{"compound": "Cu2HgSnTe2S2(011)", "space_group": "#1", "method": "r2SCAN+rVV10", "surface formation energy [J m⁻²]": 0.49}